Simulation summary

| crystal | space group | theory | d_max from Y to its first coordination shell [angstrom] |
|---|---|---|---|
| orthorhombic YScAlN₃ | Imm2, #44 | DFT-r2SCAN | 2.380 |